Calculated properties

According to r2SCAN+rVV10, Ge$_2$H$_{12}$B$_2$N$_2$ [No. 14] has a shortest center-to-vertex distance in the B coordination polyhedron of 1.217 Å and a maximum first-shell B–neighbour separation r$_{max}$ of 1.219 Å.